HSE06 predicts that MgGeO3 ilmenite has an electronic permittivity of 3.29, a lowest optical vibration at Γ of 205 cm⁻¹ and a highest vibration at Γ, with the longitudinal shift of 769 cm⁻¹.
r2SCAN+rVV10 gives Al2Zn3Se6 (C2, no. 5) a bulk modulus of 54 GPa.